* vapor-phase exchange reaction of RuCl₄ with SiH₃N(CH₃)₂ yielding Ru(N(CH₃)₂)Cl₃ and SiH₃Cl: PBE0-D3(BJ)//ωB97X-D3(BJ) (ωB97X-V for some structures) (remark: not checked against measurements; a ground state's spin is unsure) H(TS) − H(separated reactants) at 298 K on the singlet (S = 0) surface -39.1 kJ mol⁻¹
* HCN adsorbed on Al/Ir-terminated IrAl(110): rev-vdW-DF2 (remark: this method missed its lab check) Ead (negative = bound) -1.25 eV, formation energy (gas-phase references: CH₄, NH₃, H₂) 1.96 eV
* Si-N bond-breaking step in wet etching of SiCN (modeled by the Si(OH)₃-N(CH₃)₂ cluster) by liquid water, 3 further explicit waters, in pure water, associative path: PBE0-D3(BJ)/SMD//B3LYP-D4 (remark: this method missed its lab check; the change with temperature is unreliable; ωB97M-V's Si-N barriers are far below those from measured etch rates) lg(k/s⁻¹) per bond from Eyring theory in pure H2O at 80 °C 4.3, lg(k/s⁻¹) per bond from Eyring theory in pure H2O at 160 °C 4.1
* lutetium-doped wurtzite Al₀.₈₃Sc₀.₁₇N (2.08% of cation sites), stress-free, one quasi-random Al39Sc8LuN48 cell: LDA (remark: not checked against measurements) cell parameter a 3.173 Å, c-axis lattice constant 4.971 Å